With r²SCAN+rVV10, we obtain for one CH4 molecule in OSG (SiCOH) with two methyl groups per three Si atoms (modeled as Si27C18O45H54) (transition state with a closest contact of 2.23 Å between two H atoms, at the bottleneck of one cell, centered 2.17 Å from the nearest atom of the glass before insertion) (remark: the glass is a bond-switching model) a highest harmonic vibrational wavenumber of the guest in the rigid glass of 3210 cm-1, a 2nd highest harmonic frequency of the guest (host atoms fixed) of 3140 cm-1, a 3rd highest guest harmonic frequency in the frozen-host approximation of 3140 cm-1, a 4th highest guest harmonic frequency in the frozen-host approximation of 3030 cm-1, a 5th highest guest harmonic frequency in the frozen-host approximation of 1550 cm-1 and a 6th highest guest harmonic frequency in the frozen-host approximation of 1540 cm-1. Calculations on one He atom in a-SiO2 after densification (TS geometry at one supercell's bottleneck, ringed by 6 Si and 6 O atoms and centred 1.85 Å from the nearest atom of the empty host, with a closest He–O contact of 2.13 Å) with r²SCAN+rVV10 (remark: the glass is a bond-switching model) yield a highest harmonic vibrational wavenumber of the guest in the rigid glass of 630 cm-1 and a 2nd highest harmonic frequency of the guest (host atoms fixed) of 500 cm-1.